Computed values

We ran SevenNet-0 (machine-learned potential) on NaLiMn2Cl6 (R3, #146) and found that its polycrystalline shear modulus in the Voigt-Reuss-Hill approximation is 9.41 GPa, its isotropic Young's modulus in the Voigt–Reuss–Hill (VRH) scheme is 24.61 GPa, its highest zone-center phonon frequency of the computed cell is 235.7 1/cm, its energy relative to the composition-weighted average of NaMnCl3 and LiMnCl3 in their R-3 forms is 2.721 meV atom⁻¹, its Poisson's ratio (Voigt–Reuss–Hill average) is 0.307 and its polycrystalline longitudinal sound velocity is 3.618 km/s. When SrCaRu2Pb4O12 (P-1) is calculated with SevenNet-l3i5 (machine-learned potential), the polycrystalline shear modulus in the Voigt-Reuss-Hill approximation is 32.07 GPa, the isotropic Young's modulus in the Voigt–Reuss–Hill (VRH) scheme is 85.15 GPa, the highest zone-center phonon frequency of the computed cell is 596.1 1/cm, the energy relative to the composition-weighted average of SrRuPb2O6 and CaRuPb2O6 in their P21/c forms is 5.368 meV atom⁻¹, the Poisson's ratio (Voigt–Reuss–Hill average) is 0.328 and the polycrystalline longitudinal sound velocity is 4.072 km/s.